DFT results

According to GGA-PBEsol, TiMgO3 in R-3 (at the lattice parameters of CdTiO3) has a mean electron effective mass of 3.42 electron masses. According to GGA-PBEsol, Cr3WO8 in Cmmm (-0.8% isotropic strain within the (001) plane) has a volume of 10 Å³ per atom. At the GGA-PBE level, Ba10InAl10Sn in Pmm2 shows a density of states within about 0.4 eV of the Fermi level of 0.539 states/eV per atom. At the r²SCAN level, Li2GaAlO4 in C2/m (+3% biaxial strain in the (001) plane) shows a volume of 9 Å³ per atom.